Calculated properties

formula & symmetry & functional & Debye temperature Θ$_D$ from the average sound velocity [K] \\
\hline
SrCa$_2$Au & #99 & DFT-PBEsol & 179.9 \\